DFT results

- BeZn₄Se₃Te₂ in Imm2, No. 44: DFT-LDA computed band gap 0.99 eV
- TaNb₂ in I4/mmm, No. 139: rev-vdW-DF2 mean density of states in a window of roughly ±0.2 eV centred on E_F 1.471 states/eV per atom, mean carrier speed at the Fermi energy 4.582 10⁵ m/s